Simulation summary

- bare Al(111), surface Al atom (bonded to 9 Al, and to Hf of the adsorbate; level with the adsorbate-free surface's top heavy atom; one of 2 alike) beside intact adsorbed HfCl4, coverage 0.91 per nm²: r2SCAN+rVV10 shortest bond length Al-Al 2.79 Å, longest bond length Al-Al 2.90 Å, bond length Al-Hf (to the adsorbate) 2.91 Å